IrCo2 (C2/m), (001)-oriented surface, d_slab = 11.6 Å | GAM (remark: doubtful) | surface energy σ 2.35 J/m2
CsCl-type VRu, (110)-oriented surface, d_slab = 10.5 Å | r²SCAN | surface energy σ 2.44 J/m2
In4GaTe5 (Immm), (010)-oriented surface, d_slab = 6.1 Å | HSE12s (remark: doubtful: it includes the strain energy of another functional's geometry) | surface energy σ 0.11 J/m2
AgAl3 (Pmmn), (001)-oriented surface, d_slab = 11.1 Å | r²SCAN | surface energy σ 1.01 J/m2